Calculated properties

[r²SCAN] SrMg2Ir4Si4 (I-42m, #121), neutral vacant Mg site (Va_Mg), 33-atom cell: electronic density of states near the Fermi level (within about 0.4 eV) = 0.374 states/eV per atom
[r²SCAN] NiWO4 (P2/c, #13), (010) face, 16.9 Å film (remark: not the ground state): maximum local spin moment = 1.677 μB